Compound & Case & Functional & Remark & Result \\
\hline
bare RuAl(110) & surface Ru atom (bonded to 6 Al and 4 Ru, and to O of the adsorbate; level with the adsorbate-free surface's top heavy atom) beside intact adsorbed EtCOOH, coverage 1.00 per nm² & r²SCAN+rVV10 & - & Ru-Al bond length (min) 2.52 Å; maximum bond distance r$_{max}$(Ru–Al) 2.67 Å; shortest Ru–Ru bond length 2.90 Å; longest Ru–Ru bond 3.01 Å; surface–adsorbate Ru–O bond length 2.22 Å \\
gaseous GaH2(OSiMe3) & name: dihydrido(trimethylsiloxo)gallium & B2GP-PLYP-D3(BJ)//ωB97X-D3(BJ) & not checked against measurements & VIE 9.94 eV; adiabatic ionisation potential (AIP) 8.90 eV; AEA 0.36 eV; vertical detachment energy of the anion 1.40 eV \\
phosphorus–scandium neutral-atom pair in isolation & lowest state found, impact parameter b = 0, vs. E$_{cm}$ & scalar-relativistic MP2 & not checked against measurements & closest-approach distance at 1000 eV 0.4438 Å \\
adsorbate-free Cu (100) facet & O atom (bonded to H and C, and to Cu of the surface) of intact adsorbed EtOH, surface concentration Γ = 0.99 nm⁻² & r²SCAN ΔSCF on r²SCAN+rVV10 geometries & - & Fermi-referenced O 1s XPS binding energy calibrated to a single measured peak 533.00 eV \\
amorphous gallium-zinc oxide (5:1 Ga:Zn) & O atom (bonded to 2 Ga and 1 Zn; 3.76 Å from the defect) at an O vacancy (charge +2; the missing O was bonded to 2 Ga and 2 Zn; nearest metals Ga at 2.2 Å, Ga at 2.4 Å, Zn at 2.5 Å, Zn at 2.7 Å and Ga at 3.0 Å) & LAK on r²SCAN geometries & such values missed their lab check; a learned potential made the glass; includes a lasting rearrangement of the glass & ¹⁷O C_Q 5.08 MHz \\
Si-terminated (210) surface of HfSi (indexed with b < c < a) with a layer of adsorbed N atoms & supercell area of 1.07 nm² & r²SCAN+rVV10//rev-vdW-DF2 & not checked against measurements; the surface itself rearranges; at best metastable in rev-vdW-DF2; lies above a mixture of thinner and denser layers in rev-vdW-DF2 & average formation energy per adsorbate at a coverage of 12.2 nm⁻², relative to gas-phase N$_{2}$ -1.18 eV; average formation energy per adsorbate at a coverage of 13.1 nm⁻², relative to gas-phase N$_{2}$ -1.21 eV \\
amorphous multicomponent oxide with In, Ga and Zn cations in a mole ratio of 1:2:1 & Ga atom (bonded to 4 O; 3.46 Å from the defect) at an O vacancy holding two H (charge 0; as two H on metals; the missing O was bonded to 1 In, 2 Ga and 1 Zn; nearest metals Ga at 1.8 Å, Ga at 2.1 Å, In at 2.1 Å, Zn at 2.6 Å and Zn at 3.6 Å) & r²SCAN & not checked against measurements; a learned potential made the glass; with the core hole its sign may differ & initial-state Ga 1s core-level shift (CLS) from the mean Ga binding energy in the defect-free film -0.06 eV; initial-state Ga 1s core-level shift (CLS) from the same atom's binding energy in the pristine structure 0.05 eV \\
unsupported (110) nanosheet comprising 6 cationic layers of t-HfO$_{2}$ (P42/nmc) & indices based on a 3.6 × 3.6 × 5.2 Å unit cell, 2×1 supercell, no adsorbates, symmetry imposed & HSE06 on r²SCAN+rVV10 geometries & not checked against measurements & polymorph energy of the bulk from which the slab was cut, measured from the monoclinic (P21/c) bulk 154.7 meV per cation \\
ZrCl$_{4}$ adsorbed on bare rutile-phase TiO$_{2}$(110) & intact molecule, surface coverage 0.87 nm^-2 & HSE06-D3//r²SCAN+rVV10 & not checked against measurements; depends on the slab's thickness; at best metastable, as a reacted form is lower in r2SCAN+rVV10 & adsorption energy E$_{ads}$ (negative = exothermic) -2.59 eV \\
M-phase (P21/c) Hf$_{0.5}$Zr$_{0.5}$O$_{2}$ (110) film with 6 layers of metal ions and vacuum on both sides & alternating Hf/Zr atomic layers, clean surfaces & HSE06 on r²SCAN+rVV10 geometries & not checked against measurements & γ$_{surf}$ (mean of both faces) 1.43 J m⁻²; E − E(bulk monoclinic P21/c) 567.8 meV per cation; polymorph energy of the bulk from which the slab was cut, measured from the monoclinic (P21/c) bulk 0.1 meV per cation; absolute vacuum-level difference between the two surfaces 0.00 eV \\
amorphous phase of InGaZnO$_{4}$ & reaction Ga-O + H2 → Ga-H + H-O of one molecule with one Ga-O bond, at one 1.84 Å bond picked for a low product, with the attacked Ga bonded to 4 O, and the leaving O to 2 Ga and 1 Zn at angles of 89° and 96° to the bond, in the product & r²SCAN+rVV10 & a learned potential made the glass; other bonds change too; reducing the cations instead may be far more favourable & net charge on the attacked Ga by Bader partitioning 1.66 e; Bader effective charge of the departing O atom -1.32 e; Bader effective charge of the attacking H atom from the molecule -0.35 e; net Bader charge on the transferring H 0.63 e \\
the gas-phase ion-pair formation e⁻ + MoCp(OH)2 → MoCp(OH)⁺ + OH⁻ + e⁻ & - & r²SCAN-D4//ωB97X-D3(BJ) & not checked against measurements; a ground state's spin is unsure & thermochemical threshold E$_{th}$(0 K) 8.17 eV \\
isolated slab with 7 metal-atom layers built from bulk ferroelectric Pca21 ZrO$_{2}$ in the (101) orientation & polar axis ∥ c, adsorbate-free & r²SCAN+rVV10 & not checked against measurements; includes the effect of the field from its faces' net charge; it may have no barrier to the lower form; only metastable & surface excess energy per unit area relative to the parent crystal, averaged over both sides 2.128 J m⁻²; E − E(bulk monoclinic P21/c) 738.3 meV per cation; E − E$_{min}$ (E$_{min}$: lowest energy found for this film) 34 meV per cation \\
Si$_{0.5}$Ge$_{0.5}$(100)-(2×1) with H-capped dimers (one H per dimer atom) and adsorbed W(CO)$_{6}$ & intact molecule, surface coverage 0.82 nm^-2 & r²SCAN+rVV10 & one random arrangement of the alloy & net Bader charge of the adsorbate -0.05 e; VL shift upon adsorption 0.00 eV \\
solute C$_{2}$H$_{4}$O$_{3}$ in liquid H2O & singlet, protonated at alcohol O and carboxyl O; ligand, in any protonation state: glycolate & B3LYP-D4/C-PCM with no outer waters & - & highest ν$_{harm}$ 3784 1/cm \\
adsorbed Bi cluster of size n = 3 on Mo(110) & lowest-energy non-flat-lying structure & r²SCAN+rVV10 & - & minimum Bi-Bi interatomic distance in the cluster 2.91 Å; d$_{min}$ to surface Mo 2.72 Å; cluster net charge from Bader analysis -0.46 e; cluster net spin magnetic moment from Hirshfeld analysis 0.0 μ_B; cluster–support adhesion energy, E$_{adh}$ (gas-phase cluster fixed in the adsorbed geometry as reference, positive for binding) 5.90 eV \\